Si0.5Ge0.5(100), with OH on each dimer's Si and H on its Ge, on alternate sides of the row, (dimethylamino)trimethylsilane adsorbed, 1.22 nm² cell / transition-state theory on rev-vdW-DF2//r2SCAN+rVV10 (remark: not checked against measurements; one random arrangement of the alloy) / Arrhenius activation energy E_a,des for desorption of the intact molecule, T = 250 °C: 0.74 eV / log10 of the first-order rate constant for molecular desorption in s⁻¹ at 150 °C: 9.2 / log10 of the first-order rate constant for molecular desorption in s⁻¹ at 250 °C: 10.9 / log10 of the first-order rate constant for molecular desorption in s⁻¹ at 350 °C: 12.0 / log10 of the first-order rate constant for molecular desorption in s⁻¹ at 450 °C: 12.8